Computed values

According to r²SCAN, LaYRh$_{2}$In$_{4}$ in C2/m (2:2 superlattice) has a formation energy from the elements of -0.75 eV atom⁻¹.